[DFT (PBEsol)] iridium (Ir), migration of the H interstitial, path: the lowest for long-range travel (remark: this method missed its lab check): activation volume for migration (positive when the barrier increases with pressure) = 1.1 Å³, strain derivative of the migration barrier for biaxial strain in the (111) plane (tensile positive), minimum over orientations = -99 meV/%, rate of change of the diffusion barrier with equibiaxial tensile strain in the (111) plane, highest value over orientations = -21 meV/%, slope of the hopping barrier versus tensile strain for uniaxial loading along [100] = -12 meV/%
[rev-vdW-DF2//r2SCAN+rVV10] Cu2O(100) with 5.6 bridging OH per nm² (a model of copper's native oxide), reaction [C6H6N]* + MoCl5 → Cl* + [C6H6N]MoCl4 at a full inhibitor layer of aniline (bound by aniline + OH* → C6H6N* + H2O; 4.2 per nm²), 1.43 nm² cell (remark: not checked against measurements; a surface atom is drawn up, over an unknown barrier; from a constrained structure, not a true saddle; its electronic state is in doubt; the adsorbed precursor is ionized, so this holds only at about one per cell): activation barrier relative to the adsorbed state = 2.33 eV
[PBEsol ΔSCF on r2SCAN+rVV10 geometries] β-Si₃N₄ (0001) with surface densities of 6.0 nm⁻² for OH and 6.0 nm⁻² for NH, C atom (in C6H18HfN3; bonded to 3 H and N; one of 6 alike) of the adsorbed product of the step O-H* + Hf(NMe2)4 → O-Hf(NMe2)3* + HNMe2, coverage 0.67 per nm² (remark: its lab check passed, but had no case like this; the surface is metastable, as it has a lower form; the product may have lower forms): C 1s XPS binding energy referred to the vacuum level of the surface before adsorption and calibrated to a single measured peak = 291.01 eV
[DFT (r2SCAN)] glassy Ga₂O₃, Ga atom (with a share of the trapped electrons; neighbours O at 1.88, 1.88 and 1.94 Å; nearest metal Ga at 2.46 Å; 1.31 Å from the defect) at an O vacancy holding one H (charge -1; as H on metal; the missing O was bonded to 3 Ga; nearest metals Ga at 1.3 Å, Ga at 1.8 Å, Ga at 2.5 Å, Ga at 3.0 Å and Ga at 3.1 Å) (remark: such values missed their lab check; a learned potential made the glass; metals trap two of the electrons, and in HSE06 such forms are almost never as stable as charge +1): ⁷¹Ga C_Q = -17.0 MHz, EFG asymmetry parameter η = 0.88
[PBEsol ΔSCF on r2SCAN+rVV10 geometries] pristine Cu(111), Cl atom (bonded to Hf, and to Cu of the surface) of intact adsorbed HfCp2Cl2, coverage 1.14 per nm² (remark: not checked against measurements): core-level Cl 2p3/2 binding-energy shift (relative to Cl bonded to Hf in gaseous HfCp2Cl2, after adding the adsorbate-free surface's work function) = -0.48 eV
[optB86b-vdW] stack of MoS2, WS2 and WS2 (bottom to top) in AbA CaC BcB stacking, sites lettered from the bottom, anions in capitals, strained to a common lattice (remark: not checked against measurements): interlayer spacing between layers 1 and 2 from the bottom (nearest atomic planes) = 3.051 Å, interlayer spacing between layers 2 and 3 from the bottom (nearest atomic planes) = 3.070 Å
[PBE0-D3(BJ)//ωB97X-D3(BJ)] ion-pair dissociation of gaseous MgO into Mg⁺ and O⁻ by electron impact (remark: not checked against measurements): thermochemical threshold at 0 K = 8.50 eV
[HSE06//r2SCAN+rVV10] HF-adsorbed fluorinated m-ZrO₂(-111) (rearranged, with surface F, 1.5 HF/nm²), 1.33 nm² cell: HOMO level of the slab's upper half relative to vacuum = -10.33 eV, LUMO level of the upper half of the slab relative to vacuum = -3.95 eV
[r2SCAN+rVV10] initially bare rutile SnO2(110), after adsorbing 2.3 HCl per nm², 1.29 nm² cell (remark: sensitive to the slab's thickness): q_H from Bader charge analysis, averaged over added H with 1 O in the first coordination shell = 0.62 e, r(H-O), average bond length for added H atoms bonded to 1 O = 0.978 Å
[ωB97X-D3(BJ)] intermediate in the gas-phase ligand metathesis Nb(CH₃O)₅ + AlH₃ → NbH(CH₃O)₄ + AlH₂(CH₃O), singlet, with both the old and the new bonds: Al–O separation for the bond created by the reaction = 1.82 Å, Mayer bond order for the aluminum–oxygen bond established in the course of the reaction = 0.68
[binary-encounter-Bethe (BEB) theory on Hartree-Fock orbitals with an ωB97M-V threshold] gaseous WClBr2, name: dibromochlorotungsten (remark: not checked against measurements; Hartree-Fock's electronic state may differ from DFT's): total cross section for ionization by electron impact at 10 eV = 0.159 Å², total cross section for ionization by electron impact at 12 eV = 0.495 Å², total cross section for ionization by electron impact at 15 eV = 2.47 Å², total cross section for ionization by electron impact at 20 eV = 6.48 Å², total cross section for ionization by electron impact at 30 eV = 11.2 Å², total cross section for ionization by electron impact at 50 eV = 14.6 Å²
[r2SCAN on r2SCAN+rVV10 geometries] SiO₂ with an amorphous structure, reaction Si-O + HF → Si-F + H-O of one molecule with one Si-O bond, at one 1.62 Å bond picked for a low transition state, with the attacked Si bonded to 4 O, and the leaving O to 2 Si at an angle of 128° to the bond (remark: barely checked against measurements; a learned potential made the glass; probably about 0.2 eV too low, to judge by coupled cluster on molecules; the highest of 2 saddles): reaction barrier measured from the free molecule and the empty glass = 0.59 eV, Ea (from the molecule's lowest state next to the bond) = 0.89 eV
[PBEsol ΔSCF on r2SCAN geometries] aluminum nitride (AlN), Va_{Al} center, charge -3, atom: Al with 4 N at 1.78 to 1.92 Å, 3.1 Å from the defect (remark: such values missed their lab check, which had only other elements): Al 2p core-level shift (CLS) referenced to the ideal bulk crystal = -1.71 eV
[harmonic transition-state theory on RPBE//rev-vdW-DF2] the reaction H2O* + Br* → HBr* + OH* on Mo(110) precovered with 6.2 Br per nm², 1.12 nm² cell (remark: the barrier may be too high, as the path starts above the reactants' lowest state; the saddle is mainly another motion than the bond's breaking): log10 of the forward rate coefficient in s⁻¹ per surface site at 200 °C, for unit coverages of the reactants = -5.6, log10 of the forward rate coefficient in s⁻¹ per surface site at 300 °C, for unit coverages of the reactants = -2.7, log10 of the forward rate coefficient in s⁻¹ per surface site at 400 °C, for unit coverages of the reactants = -0.6, log10 of the backward rate constant in site⁻¹ s⁻¹ at 300 °C and unit coverages = 6.4
[r2SCAN + SOC] CaHg₂ (P6/mmm, #191), r2SCAN structure: vF (Fermi-surface average) = 8.26 ×10⁵ m/s
[ωB97M-V//ωB97X-D3(BJ)] gaseous RuMe3, name: trimethylruthenium: multiplicity of the electronic ground state = 2
[binary-encounter-Bethe (BEB) theory on Hartree-Fock orbitals with an ωB97M-V threshold] gaseous InF3(C2H4), name: (ethylene)trifluoroindium (remark: not checked against measurements): total electron ionization (EI) cross-section maximum = 10.5 Å², electron energy E_max at peak ionization cross section = 106 eV
[a collision-limit estimate on r2SCAN-D4//PBE0-D3(BJ)] gas-phase reaction SnCl3(OAc) → SnCl3 + OAc (remark: not checked against measurements): log10 of the upper limit to the high-pressure-limit rate constant (s⁻¹) at 200 °C = -15.2, log10 of the upper limit to the high-pressure-limit rate constant (s⁻¹) at 300 °C = -9.1, log10 of the upper limit to the high-pressure-limit rate constant (s⁻¹) at 400 °C = -4.8
[r2SCAN + harmonic transition-state theory] a regular O atom near the interface of amorphous HfO2 on amorphous InGaZnO4, 6.4 Å into the amorphous InGaZnO4 from interface 1, total charge +1, reaction: O-H → H on another O, sought towards the channel's middle (remark: one path at one site in one model; only H's modes are counted, with one too many at the saddle; no tunnelling; not checked against measurements): reverse H/D kinetic isotope effect at 125 °C = 2.4, reverse H/D kinetic isotope effect at 400 °C = 1.6
[HSE06 on r2SCAN geometries] amorphous InGaZnO4 (cooled at 270 K/ps), O atom (bonded to 1 In and 2 Ga at 1.87 to 2.27 Å), defect-free, quenched sample 2 (remark: such values missed their lab check; a learned potential made the glass): ¹⁷O QCC (C_Q) = 3.69 MHz
[HSE06 on r2SCAN+rVV10 geometries] Pca2_1 Hf₀.₅Zr₀.₅O₂ (001) slab in vacuum (4 cation layers), polar axis c, Hf and Zr in alternate planes, with 2 H2O taken up on each face and 1 × (H⁺ taken off on the positive face and H⁺ added on the negative face) per 26 Å² cell (remark: this method missed its lab check; sensitive to the arrangement of H; the k-mesh can miss a band edge): ionization energy from the bulk VBM at the positive polar surface = 6.84 eV, ionisation energy from the bulk band edge (polarisation's negative face) = 6.34 eV
[r2SCAN ΔSCF on HSE06 geometries] Si₄O₅N₂/Si(001), Si atom (bonded to 2 O at 1.63 to 1.64 Å and 2 N at 1.71 to 1.75 Å; 3.9 Å from the defect's centre; 1.9 Å into the amorphous Si4O5N2 from the interface) at interstitial H (charge -1; 1.9 Å into the Si from the interface) in a stack (remark: atoms' shifts narrowly missed their lab check; one small model of the interface; the frozen core made Si's shifts 12% too large in test molecules; includes this model's interface dipole): Si 2p core-level shift relative to the mean binding energy inside defect-free Si = 2.69 eV
[DD-RSH-CAM] disilicon dinitride oxide (Si₂ON₂) (Cmc2₁, #36), Sb_{Si} center (remark: a charge may not be stable; this method missed its lab check on levels): PL band width W(300 K) for hole capture by the 0 state = 0.91 eV
[r2SCAN-D4//ωB97X-D3(BJ)] gas-phase dissociative electron attachment e⁻ + Sn(SiMe3)Cl3 → SnCl3 + SiMe3⁻ (remark: not checked against measurements): thermochemical threshold at 0 K = 2.20 eV